| Crystal | Symmetry | System | Method | Remark | Result |
|---|---|---|---|---|---|
| aq. reaction producing CdF(OH)(H2O)2 + SeH2 from HF + Cd(OH)(SeH)(H2O)2 | - | 1 molar in pure water, molecules treated as undissociated, explicit solvent omitted | r²SCAN-D4/SMD//B3LYP-D4 | checked against only a few measurements; the continuum hydrates HF too weakly | Gibbs energy of reaction at 25 °C 41.6 kJ/mol |
| α-quartz silicon dioxide | - | As substituting for Si neighboring Ga substituting for Si (As_Si–Ga_Si), charge +1, spin 1/2, about C1 symmetry, nucleus: Si with 4 O at 1.60 to 1.63 Å, 3.85 Å from the atom with the most spin | DD-PBE0 on HSE06 geometries | HSE06, which gave the structure, may spread the hole too far; the isotropic part lacks core polarization | isotropic ²⁹Si hyperfine coupling a 1.29 MHz; axial ²⁹Si hyperfine coupling b (A∥ = a + 2b) -0.36 MHz |
| wurtzite zinc(II) oxide | P63mc, #186 | Cu substituting for Zn neighboring an O vacancy (Cu_Zn–V_O), charge 0, spin 1/2, about Cs symmetry, nucleus: Zn with 4 O at 1.96 to 2.00 Å, 3.19 Å from the atom with the most spin | HSE | this charge is never the stable one | quadrupole coupling eQVzz/h of ⁶⁷Zn 4.34 MHz; field-gradient asymmetry η 0.51; net spin on the atom (in its Voronoi cell) 0.002 electrons; net d spin on the atom (in its PAW sphere) 0.002 electrons |
| Aurivillius-phase SrBi2Ta2O9 | Cmc21 | Be on Bi's site | r²SCAN | - | Bader charge of the Be atom (defect charge +3) 1.76 e; Bader charge of the Be atom (defect charge -1) 1.76 e |